At the rev-vdW-DF2 level, CH2CHI* on Cu(111) shows a d(I_ads–Cu_surf), shortest of 2.75 Å, a d(C–H) in the adsorbate of 1.09 Å, a d_C–C of the adsorbed species of 1.33 Å and a d(C–I) in the adsorbate of 2.12 Å.